Computed values

## scheelite-type YAsO$_{4}$, at 300 kelvin
r²SCAN results
cubic anharmonic force as a percentage of the harmonic force at classical thermal displacements: 14
percentage contribution of four-phonon processes to the scattering of heat-carrying phonons: 3
percent of lattice heat conduction due to interband phonon tunneling: 3

## trigonal WMo$_{2}$Te$_{4}$Se$_{2}$ (P3m1), conduction electrons
HSE06 + SOC results
Seebeck coefficient α for a doping density of 1e+18/cm³ at 900 K: -358 uV/K
Seebeck coefficient α for a doping density of 1e+19/cm³ at 900 K: -348 uV/K
Seebeck coefficient α for a doping density of 1e+20/cm³ at 900 K: -164 uV/K
Seebeck coefficient α for a doping density of 1e+21/cm³ at 900 K: -72 uV/K

## Na4IrO4 (I4/m)
r²SCAN results
SOC-corrected cohesive energy: 3.89 eV per atom

## NbO2 (P21/c)
r²SCAN results
Nb root mean square displacement (1D RMSD) at 298 K: 0.054 Å
O root mean square displacement (1D RMSD) at 298 K: 0.071 Å

## trigonal BiNiIO$_{6}$ (P$\bar{3}$1c)
r²SCAN results
frequency of the highest phonon mode: 715 cm⁻¹
first moment of the normalized phonon density of states: 351 cm⁻¹
Θ$_{D}$ from the first moment of the phonon DOS: 674 K
largest gap in the phonon spectrum: 24 cm⁻¹
phonon zero-point energy E$_{ZP}$: 65.3 meV/atom
constant-volume specific heat capacity at 298 K: 0.351 J/g·K

## Tm2Mn2O7 (Fd-3m), at 600 K
r²SCAN+U results
phonon frequency below which 50% of the heat is carried for a grain size of 100 nm: 80 cm⁻¹
phonon frequency below which 90% of the heat is carried for a grain size of 100 nm: 426 cm⁻¹

## monoclinic AgCdInSe$_{3}$ (Cm)
HSE06 + SOC results
undoped electrical conductivity over relaxation time at 600 K: 0.0047 ×10¹⁸ per Ω m s
undoped electrical conductivity over relaxation time at 900 K: 0.081 ×10¹⁸ per Ω m s

## Ca2CrRuO6 (C2/m, monoclinic)
HSE results
high-frequency relative permittivity: 6.33
refractive index: 2.52
birefringence Δn: 0.039
below-gap reflectance: 0.186
electronic polarizability: 16.9 Å³ per formula unit